DFT results

neutral Mo atom interacting with a neutral Os atom in vacuum, CM-frame energies, classical scattering off the repulsive wall of the lowest electronic state found / scalar-relativistic r²SCAN (remark: not checked against measurements) / momentum-transfer cross section (at 100 eV) 4.73 Å² / momentum-transfer cross section (at 300 eV) 3.25 Å² / momentum-transfer cross section (at 1000 eV) 1.95 Å² / momentum-transfer cross section (at 3000 eV) 1.09 Å²
neutral Cu atom interacting with a neutral Cs atom in vacuum, CM-frame energies, classical scattering off the repulsive wall of the lowest electronic state found / scalar-relativistic CCSD(T) (remark: not checked against measurements) / momentum-transfer cross section (at 100 eV) 4.42 Å²
neutral Li atom interacting with a neutral Fe atom in vacuum, CM-frame energies, classical scattering off the repulsive wall of the lowest electronic state found / scalar-relativistic MP2 (remark: not checked against measurements) / momentum-transfer cross section (at 100 eV) 1.45 Å² / momentum-transfer cross section (at 300 eV) 0.727 Å² / momentum-transfer cross section (at 1000 eV) 0.298 Å² / momentum-transfer cross section (at 3000 eV) 0.113 Å²
neutral H atom interacting with a neutral Co atom in vacuum, CM-frame energies, classical scattering off the repulsive wall of the lowest electronic state found / scalar-relativistic ωB97M-V (remark: not checked against measurements) / momentum-transfer cross section (at 100 eV) 0.727 Å² / momentum-transfer cross section (at 300 eV) 0.344 Å² / momentum-transfer cross section (at 1000 eV) 0.122 Å² / momentum-transfer cross section (at 3000 eV) 0.0358 Å²
neutral K atom interacting with a neutral Mo atom in vacuum, CM-frame energies, classical scattering off the repulsive wall of the lowest electronic state found / scalar-relativistic ωB97M-V (remark: not checked against measurements) / momentum-transfer cross section (at 100 eV) 4.09 Å² / momentum-transfer cross section (at 300 eV) 2.46 Å² / momentum-transfer cross section (at 1000 eV) 1.28 Å² / momentum-transfer cross section (at 3000 eV) 0.622 Å²
neutral Mg atom interacting with a neutral Xe atom in vacuum, CM-frame energies, classical scattering off the repulsive wall of the lowest electronic state found / scalar-relativistic MP2 (remark: not checked against measurements) / momentum-transfer cross section (at 100 eV) 4.23 Å² / momentum-transfer cross section (at 300 eV) 2.38 Å² / momentum-transfer cross section (at 1000 eV) 1.19 Å² / momentum-transfer cross section (at 3000 eV) 0.556 Å²
neutral Si atom interacting with a neutral Ga atom in vacuum, CM-frame energies, classical scattering off the repulsive wall of the lowest electronic state found / scalar-relativistic CCSD(T) (remark: not checked against measurements; less sure, as one determinant describes the pair poorly) / momentum-transfer cross section (at 300 eV) 1.80 Å² / momentum-transfer cross section (at 1000 eV) 0.921 Å² / momentum-transfer cross section (at 3000 eV) 0.427 Å²
neutral Ca atom interacting with a neutral Bi atom in vacuum, CM-frame energies, classical scattering off the repulsive wall of the lowest electronic state found / scalar-relativistic PBE0 (remark: not checked against measurements) / momentum-transfer cross section (at 100 eV) 5.20 Å² / momentum-transfer cross section (at 300 eV) 3.11 Å² / momentum-transfer cross section (at 1000 eV) 1.64 Å² / momentum-transfer cross section (at 3000 eV) 0.848 Å²
neutral N atom interacting with a neutral Lu atom in vacuum, CM-frame energies, classical scattering off the repulsive wall of the lowest electronic state found / scalar-relativistic r²SCAN (remark: not checked against measurements) / momentum-transfer cross section (at 100 eV) 2.59 Å² / momentum-transfer cross section (at 300 eV) 1.62 Å² / momentum-transfer cross section (at 1000 eV) 0.833 Å² / momentum-transfer cross section (at 3000 eV) 0.399 Å²
neutral He atom interacting with a neutral Ag atom in vacuum, CM-frame energies, classical scattering off the repulsive wall of the lowest electronic state found / scalar-relativistic PBE0 (remark: not checked against measurements) / momentum-transfer cross section (at 100 eV) 1.57 Å² / momentum-transfer cross section (at 300 eV) 0.804 Å² / momentum-transfer cross section (at 1000 eV) 0.341 Å² / momentum-transfer cross section (at 3000 eV) 0.124 Å²
neutral K atom interacting with a neutral La atom in vacuum, CM-frame energies, classical scattering off the repulsive wall of the lowest electronic state found / scalar-relativistic r²SCAN (remark: not checked against measurements) / momentum-transfer cross section (at 100 eV) 4.94 Å² / momentum-transfer cross section (at 300 eV) 2.91 Å² / momentum-transfer cross section (at 1000 eV) 1.45 Å² / momentum-transfer cross section (at 3000 eV) 0.722 Å²
neutral Re atom interacting with a neutral Bi atom in vacuum, CM-frame energies, classical scattering off the repulsive wall of the lowest electronic state found / scalar-relativistic CCSD(T) (remark: not checked against measurements) / momentum-transfer cross section (at 100 eV) 6.19 Å² / momentum-transfer cross section (at 300 eV) 4.04 Å²